First-principles data

- monoclinic TlNbO3 [No. 14]: r2SCAN+rVV10 bulk modulus 51 GPa
- tetragonal SrPbSeS [No. 123]: r2SCAN+rVV10 bulk modulus 54 GPa
- BeHfTe [P-3m1]: r2SCAN+rVV10 bulk modulus 53 GPa
- hexagonal Ti3W10C13 [No. 194]: r2SCAN bulk modulus 370 GPa
- KCa2W2ReO12 [C2/c]: r2SCAN bulk modulus 57 GPa
- monoclinic Ac2GaN3 [No. 15]: r2SCAN bulk modulus 122 GPa
- triclinic Hg8Cd15SnSe8S16 [No. 1]: r2SCAN+rVV10 bulk modulus 51 GPa
- tetragonal CsAuSn14Te14 [No. 87]: r2SCAN+rVV10 bulk modulus 39 GPa
- orthorhombic Ni7Zn3 [No. 65]: r2SCAN bulk modulus 187 GPa
- orthorhombic InAlSiO5 [No. 62]: r2SCAN bulk modulus 123 GPa
- monoclinic Na2Ba4(O2)5 [No. 12]: r2SCAN bulk modulus 70 GPa
- Ra8SnO6 [I4/mmm]: r2SCAN bulk modulus 45 GPa